DFT results

Formula & Functional & Remark & Result \\
\hline
amorphous Ge16Sn12Se72 & r2SCAN+rVV10 & a learned potential made the glass & ⟨Z*⟩ of Ge 2.43 e; ⟨Z*⟩ of Se -1.00 e; ⟨Z*⟩ of Sn 2.81 e \\
a-Si$_{0.49}$Y$_{0.3}$Al$_{0.21}$O$_x$N$_y$ (N/(N+O) = 0.18) & r2SCAN+rVV10 & a learned potential made the glass & ⟨Z*⟩ of Al 2.73 e; ⟨Z*⟩ of N -2.26 e; ⟨Z*⟩ of O -1.96 e; ⟨Z*⟩ of Si 3.17 e; ⟨Z*⟩ of Y 3.67 e \\